compound & case & functional & remark & bond dissociation energy (BDE) at 0 K [eV] \\
\hline
gas-phase dissociation mmp → Me2CO + CH2OMe & parent molecule: 1-methoxy-2-methyl-2-propoxyl radical & B2GP-PLYP-D3(BJ)//ωB97X-D3(BJ) & not checked against measurements & -0.16 \\